Simulation summary

CuBa$_{2}$O$_{3}$ in Immm, Ta substituting for Cu, site fraction 1/5 / rev-vdW-DF2 / density of states N(E) averaged over approximately E$_{F}$ ± 0.4 eV: 0.153 states/eV per atom
Ti$_{2}$CF$_{2}$ in P$\bar{3}$m1, neutral F self-interstitial, supercell size: 35 atoms / rVV10 / density of states N(E) averaged over approximately E$_{F}$ ± 0.4 eV: 0.342 states/eV per atom
MgYAu2 in P63/mmc, Li substituting for Mg, 1 in 8 / PBEsol / density of states N(E) averaged over approximately E$_{F}$ ± 0.4 eV: 0.538 states/eV per atom
Bi$_{2}$RuSc$_{6}$ in P$\bar{6}$2m, neutral missing Bi atom, supercell size: 27 atoms / HSE06 / density of states N(E) averaged over approximately E$_{F}$ ± 0.4 eV: 0.677 states/eV per atom
Cu$_{2}$NiSi in Fmmm / HSE06 / density of states N(E) averaged over approximately E$_{F}$ ± 0.4 eV: 0.247 states/eV per atom
Ta7VC8 in P-1, Si substituting for C (site 4 of 4), 1 in 16 / N12 / density of states N(E) averaged over approximately E$_{F}$ ± 0.4 eV: 0.344 states/eV per atom
SnGe$_{13}$ in Imm2, neutral missing Ge atom (site 2 of 7), supercell size: 28 atoms / r2SCAN / density of states N(E) averaged over approximately E$_{F}$ ± 0.4 eV: 0.146 states/eV per atom
BiIn$_{2}$RuO$_{8}$ in Cmmm / PBEsol / density of states N(E) averaged over approximately E$_{F}$ ± 0.4 eV: 0.297 states/eV per atom / spin polarisation in the vicinity of the Fermi level: 32.15 % / maximum local spin moment: 0.543 Bohr magnetons
CaTiNbIr2 in I-4m2 / HSE06 / density of states N(E) averaged over approximately E$_{F}$ ± 0.4 eV: 0.493 states/eV per atom
BaLaSiGe in Cmc21 / r2SCAN / density of states N(E) averaged over approximately E$_{F}$ ± 0.4 eV: 0.649 states/eV per atom / BaLaSi$_{2}$–BaLaGe$_{2}$ mixing energy (Cmcm endmembers as reference): 7.611 meV per atom
Ta$_{5}$Zr$_{3}$C$_{8}$ in C2/m, neutral missing C atom (site 3 of 4), supercell size: 48 atoms / r2SCAN+SOC / density of states N(E) averaged over approximately E$_{F}$ ± 0.4 eV: 0.240 states/eV per atom
AlTi$_{3}$C in Pm$\bar{3}$m / SCAN / density of states N(E) averaged over approximately E$_{F}$ ± 0.4 eV: 0.640 states/eV per atom
Al$_{3}$N$_{2}$As in P6$_{3}$mc, Mg substituting for Al (next to 4 N), site fraction 1/24 / HSE06 / density of states N(E) averaged over approximately E$_{F}$ ± 0.4 eV: 0.060 states/eV per atom
Ni$_{7}$Co$_{5}$B$_{4}$ in P1 / HSE06 / density of states N(E) averaged over approximately E$_{F}$ ± 0.4 eV: 0.207 states/eV per atom / spin polarisation in the vicinity of the Fermi level: 0.77 % / maximum local spin moment: 2.127 Bohr magnetons
Sn$_{3}$InAg$_{4}$Ba$_{2}$ in P$\bar{4}$m2, neutral In on the Ba site, supercell size: 30 atoms / r2SCAN / density of states N(E) averaged over approximately E$_{F}$ ± 0.4 eV: 0.475 states/eV per atom
In$_{3}$Pt$_{2}$Ca$_{3}$ in P31m, Pd substituting for Pt, site fraction 1/6 / HSE06 / density of states N(E) averaged over approximately E$_{F}$ ± 0.4 eV: 0.442 states/eV per atom
GaPtBa in P2$_{1}$3, neutral Ba self-interstitial, supercell size: 24 atoms / optB88-vdW / density of states N(E) averaged over approximately E$_{F}$ ± 0.4 eV: 0.511 states/eV per atom
δ-Ni$_{2}$Al$_{3}$, Fe substituting for Ni, site fraction 1/18 / r2SCAN+rVV10 / density of states N(E) averaged over approximately E$_{F}$ ± 0.4 eV: 0.323 states/eV per atom
Ta4Nb2Si2C7P in Pm, close pair / r2SCAN / density of states N(E) averaged over approximately E$_{F}$ ± 0.4 eV: 0.279 states/eV per atom
IrLiF$_{6}$ in R$\bar{3}$, neutral missing Ir atom, supercell size: 32 atoms / PBEsol / density of states N(E) averaged over approximately E$_{F}$ ± 0.4 eV: 0.893 states/eV per atom / spin polarisation in the vicinity of the Fermi level: -4.56 % / total spin magnetic moment of the cell: 6.201 Bohr magnetons / maximum local spin moment: 1.071 Bohr magnetons
CaMnNiP2 in I-4m2, neutral P vacancy, 25-atom cell / r2SCAN (remark: doubtful: it relaxed to a cell whose proportions differ from the given one's by over 8%) / density of states N(E) averaged over approximately E$_{F}$ ± 0.4 eV: 0.487 states/eV per atom / spin polarisation in the vicinity of the Fermi level: 25.06 % / total spin magnetic moment of the cell: 17.77 Bohr magnetons / maximum local spin moment: 3.745 Bohr magnetons
Sc6Ge2PS3 in P-1, Cl substituting for S (site 2 of 2), 1 in 9 / r2SCAN / density of states N(E) averaged over approximately E$_{F}$ ± 0.4 eV: 0.264 states/eV per atom
Mo$_{2}$ZrHfSi$_{2}$ in Pmn2$_{1}$ / AM05 / density of states N(E) averaged over approximately E$_{F}$ ± 0.4 eV: 0.470 states/eV per atom
Sn$_{6}$GeSi$_{5}$ in Pm, Sb substituting for Si (site 3 of 5), site fraction 1/10 / PBEsol / density of states N(E) averaged over approximately E$_{F}$ ± 0.4 eV: 0.174 states/eV per atom